DFT results

Crystal; Space group; Case; Theory; Remark; Highest-frequency Γ mode without LO–TO splitting [cm^-1]
GaAl₂P₃; I4̄m2; P = 0.5 GPa; r2SCAN; without LO-TO splitting; 462
CuNiO₂; C2/m; -0.5% equibiaxial strain in (001); r2SCAN; "doubtful; without LO-TO splitting"; 546
CdIn₂SiO₆; R3; lattice parameters set to ZnIn₂SiO₆ values; r2SCAN; without LO-TO splitting; 771
In₂Al₂N₃As; Cmm2; P = 1.5 GPa; r2SCAN; without LO-TO splitting; 628
Al₂AsPSe₈; C2; -; SevenNet-0+D3(BJ) (machine-learned potential); without LO-TO splitting; 360
Fr₂AgAsCl₆; Fm3̄m; ε_biax = +2.4% in the (001) plane, all other strains zero; PBEsol; without LO-TO splitting; 243
In6NP2As3; P3m1; -; PET-OMAD-S (machine-learned potential); without LO-TO splitting; 500
ordered RbAgSe₀.₅Te₀.₅; P6̄m2; ε_biax = -3% in the (101̄0) plane, all other strains zero; PBEsol; without LO-TO splitting; 187
ordered Mg₀.₂Zn₀.₈S₀.₆Se₀.₄; R3m; -; PET-OMAD-S (machine-learned potential); without LO-TO splitting; 382
In4BiSb3; I4mm; at 0.5 GPa; r2SCAN; without LO-TO splitting; 156
HgZnCdSe₃; Cc; uniaxial strain ε = -2% along [010]; HSE06; without LO-TO splitting; 208
tetragonal perovskite SRO; I4/mcm; +1% equibiaxial strain in (110); PET-OMat-S (machine-learned potential); without LO-TO splitting; 612